Calculated properties

At the DFT-r2SCAN level, Ir3Th7 [P63mc] shows a real permittivity ε′ at 633 nm of -15 and an imaginary part of the dielectric function at 633 nm of 23.
According to DFT-r2SCAN, La3Ru2Ga4 [C2/m] has a real permittivity ε′ at 633 nm of 0.46 and an imaginary part of the dielectric function at 633 nm of 19.
At the DFT-r2SCAN level, W3Ta [Cmmm] shows a real permittivity ε′ at 633 nm of -3.0 and an imaginary part of the dielectric function at 633 nm of 25.
At the DFT-r2SCAN level, Al3Au4CuLa2 [P-4m2] shows a real permittivity ε′ at 633 nm of -5.1 and an imaginary part of the dielectric function at 633 nm of 15.
At the DFT-r2SCAN level, SnAl3Ag12 [P4/mmm] shows a real permittivity ε′ at 633 nm of -19 and an imaginary part of the dielectric function at 633 nm of 9.5.
According to DFT-r2SCAN, Zn4PdBa2Si3 [P-4m2] has a real permittivity ε′ at 633 nm of 9.8 and an imaginary part of the dielectric function at 633 nm of 21.
According to DFT-r2SCAN, MnNi3 [Pmmn] has a real permittivity ε′ at 633 nm of -6.0 and an imaginary part of the dielectric function at 633 nm of 23.
At the DFT-r2SCAN level, Ni2RuInB [P4/mmm] shows a real permittivity ε′ at 633 nm of -3.2 and an imaginary part of the dielectric function at 633 nm of 20.
At the DFT-r2SCAN level, Sn2ZnTb [P4/nmm] shows a real permittivity ε′ at 633 nm of 4.9 and an imaginary part of the dielectric function at 633 nm of 24.
According to DFT-r2SCAN, Zn6AuPt2 [Immm] has a real permittivity ε′ at 633 nm of -16 and an imaginary part of the dielectric function at 633 nm of 16.
At the DFT-r2SCAN level, AlGaLa2 [Amm2] shows a real permittivity ε′ at 633 nm of 5.0 and an imaginary part of the dielectric function at 633 nm of 23.
According to DFT-r2SCAN, In2Ag2Ba [C2/c] has a real permittivity ε′ at 633 nm of -8.5 and an imaginary part of the dielectric function at 633 nm of 14.